1. zinc-blende InP (F-43m), C on P's site next to Si on In's site, charge 0, atom: In with 1 C at 2.30 Å and 3 P at 2.59 to 2.63 Å, 2.3 Å from the defect: HSE06 ΔSCF on r²SCAN geometries (remark: such values missed their lab check, which had only other elements; one k-point can split like atoms by about 0.3 eV) In 3d BE shift vs. pristine crystal -0.04 eV
2. amorphous In-Ga mixed oxide with a molar In-to-Ga ratio of 2:1, In atom (with a share of the trapped electrons; neighbours O at 2.11, 2.13, 2.24 and 2.34 Å; nearest metal Ga at 2.64 Å; 2.55 Å from the defect) at interstitial H (charge -1; as a hydroxyl; nearest metals In at 2.5 Å, Ga at 2.6 Å, In at 2.6 Å, In at 2.7 Å and In at 3.3 Å): r²SCAN ΔSCF (remark: not checked against measurements; a learned potential made the glass; metals trap two of the electrons, and in HSE06 such forms are almost never as stable as charge +1; without the cell's charged background, about 0.2 eV higher per unit of positive charge) In 3d XPS binding energy shift vs. the mean over In atoms in the defect-free film -0.44 eV